* YSc2InN4 (P4mm): DFT-PBEsol bulk modulus B 182 GPa
* Cd₅Au (P6̄2m): hybrid DFT (HSE06) heat of formation -0.10 eV/atom
* Rb₂Mg₂PBi (P4mm): DFT (r2SCAN) (remark: without LO-TO splitting) highest-frequency Γ mode without LO–TO splitting 291 cm^-1
* RhBaSbO₆ (P312): optPBE-vdW C44 32.01 GPa, maximum site-projected spin moment 1.007 μ_B, Poisson's ratio νH in the Hill approximation 0.324, speed of sound (longitudinal, polycrystalline) 4.985 km/s, polycrystalline shear wave velocity 2.543 km/s, elastic Debye temperature θD 337.7 K
* MgCN2 (R-3m): RPA@r2SCAN heat of formation -0.67 eV/atom; vs observed: formation enthalpy -61 kcal/mol (298 K)
* AgCuFr₂S₄ (Amm2): AM05+U V/N 37.9 A^3/atom
* Nb₂SrBa₃O₉ (P3̄m1), +3% uniaxial strain parallel to [112̄0]: DFT-PBEsol E_strain 6.166 meV atom⁻¹, axial stress under uniaxial loading (tensile positive) 4.209 GPa
* ScHBrI (R3m): HSE06+D3(BJ) computed band gap 3.06 eV